Simulation summary

Calculations on a (100) slab of BNU (Cmcm) (film thickness 5.3 Å) with GGA-PBEsol yield a D(E) averaged from about 0.2 eV below to about 0.2 eV above EF of 1.613 states/eV per atom.
Calculations on substitutional Ni on the Zn site (site 1 of 2) in monoclinic As2Zn (on 1 of 8 sublattice sites) with HISS (remark: doubtful: the moment doesn't fit the electron count, so bands are partly filled on this k-mesh) yield a computed width of the largest electronic gap close to EF of 0.535 eV, a computed HOMO-LUMO energy gap ΔEHL of 0.000 eV, a net spin magnetization integrated over the cell of 0.753 Bohr magnetons and a maximum local spin moment of 0.800 Bohr magnetons. Experimentally, undoped As2Zn (P21/c) has a band gap of 0.92 eV.
Calculations on a (110) slab of Ir4Mo5Rh (P4/mmm) (film thickness 3.9 Å) with PBEsol+DMFT yield a maximum long-time d-shell magnetic moment in the paramagnetic phase of 0.129 Bohr magnetons, a maximum equal-time d-shell moment of 1.798 Bohr magnetons and a quasiparticle mass enhancement of 1.090.
With HSE06, we obtain for Mn substituting for Cu in L12 AuCu3 (Pm-3m) (1 in 24) a substitution energy E_sub of -0.28 eV.
Calculations on CdPb2S2Se (P1) with GAM yield an orientationally averaged effective hole mass (harmonic average) of 0.554 m0.
Calculations on substitutional Cd on the Au site in AuCaZn3 (C2/c) (on 1 of 6 sublattice sites) with LDA yield a D(E) averaged from about 0.4 eV below to about 0.4 eV above EF of 0.443 states/eV per atom.
With HISS, we obtain for a (110) slab of AlIrLiTa (F-43m) (film thickness 15.1 Å) a computed bandgap of 0.00 eV.
Calculations on NaRbS2Zn (C2/c) with PET-MAD-S 1.6+D3(BJ) (machine-learned potential) yield a wavenumber of the lowest-lying optical phonon at the Brillouin zone centre (negative if imaginary) of 38.28 cm⁻¹.
Calculations on a (11-20) slab of AlAs2In2N (P3m1) (film thickness 7.9 Å) with GGA-PBEsol yield a conduction band minimum below the vacuum level of 4.50 eV.
Calculations on Ge substituting for Si in Mg2Pd3Si (R-3m) (1 in 4) with SCAN+rVV10 (remark: doubtful: it includes the strain energy of another functional's geometry) yield a substitution energy E_sub of 0.27 eV.
With r²SCAN, we obtain for a (001) slab of Cl3MnTl (Pnma) (film thickness 14.4 Å) a conduction band minimum below the vacuum level of 3.34 eV.
Calculations on Pb substituting for In (site 2 of 2) in KScIn2Br6 (R3) (1 in 6) with r²SCAN yield a net spin magnetization integrated over the cell of 1 Bohr magnetons and a maximum local spin moment of 0.603 Bohr magnetons.
With HSE06, we obtain for YCuHf2N4 (Cmcm) a volume per atom of 12.0 Å3/atom.
With SevenNet-0 (machine-learned potential), we obtain for Al3OS2Y9 (P-3m1) a volume per atom of 25.6 Å3/atom.
Calculations on a free-standing 2D crystal of Bi2Sb4SeTe8 (Cm) (number of layers: 1) with PBEsol+D3 (remark: doubtful: it includes the strain energy of another functional's geometry) yield a ΔEf of -0.07 eV/atom.
Calculations on the (010) surface of Ba2BiNbO6 (C2/m) (12.0 Å film) with r²SCAN yield an ionization energy of 5.26 eV.
Calculations on Zn6S5Se (C2) with HSE06 yield a ΔEf of -0.95 eV/atom.
With r2SCAN+SOC, we obtain for a neutral N-site vacancy (next to 1 Cu) in CuLa3N3 (P4/mmm) (28-site supercell) a D(E) averaged from about 0.4 eV below to about 0.4 eV above EF of 0.275 states/eV per atom.
With r²SCAN, we obtain for substitutional Co on the Fe site (site 1 of 5) in Fe11Si (C2/m) (on 1 of 33 sublattice sites) a substitution energy E_sub of -0.34 eV.
Calculations on BiMgMn2Pd4 (C2/m) with r²SCAN yield a net magnetic moment μ of 1.14 μ_B/atom.
Calculations on a film with its surfaces parallel to the (110) planes of Au5CaLa4 (approximately 10 Å thick, {110} in cubic notation) with vdW-DF3-opt2 yield a vacuum work function of 3.12 eV.
With r2SCAN+D3(BJ), we obtain for substitutional Se on the S site in BFS (P2_1/m) (on 1 of 16 sublattice sites) a substitution energy E_sub of 0.71 eV.
Calculations on Cu3Ga3Rh (P6_3/m) with r²SCAN yield a ΔEf of -0.25 eV/atom.
With HSE06, we obtain for ordered K2.5Li0.5Sb (R-3m) (remark: doubtful) an orientationally averaged effective hole mass (harmonic average) of 1.090 m0.
Calculations on a (100) slab of HfNb2Si2 (P4/mbm) (film thickness 10.2 Å) with vdW-DF-C09 yield a D(E) averaged from about 0.2 eV below to about 0.2 eV above EF of 0.790 states/eV per atom.
With GGA-PBEsol, we obtain for the (10-10) surface of Ca3Ag3As2Sb (P-62m) (18.7 Å film) a surface energy γ of 1.00 J/m^2.
With r²SCAN, we obtain for SSeZr (Pnma) a ΔEf of -1.58 eV/atom.
Calculations on a (110) slab of InRu4Sc5 (P4/mmm) (film thickness 9.1 Å) with r²SCAN yield a vacuum work function of 4.02 eV.
Calculations on a (10-11) slab of AlSi2Y (P-3m1) (film thickness 6.7 Å) with GGA-PBEsol yield a surface energy γ of 1.55 J/m^2.
With GGA-PBEsol, we obtain for a (001) slab of B-O5Ta2 (film thickness 8.1 Å) a computed bandgap of 2.93 eV. Experimentally, bulk O5Ta2 (phase not stated) has a band gap of 4.2 eV (300 K).
With r²SCAN, we obtain for substitutional Ge on the Al site (site 3 of 5) in Al12Ga3Zn (P4/mmm) (on 1 of 24 sublattice sites) a substitution energy E_sub of 0.68 eV.
Calculations on the (10-11) surface of Ta2Nb5 (R-3m) (7.9 Å film) with mBEEF yield a vacuum work function of 3.78 eV.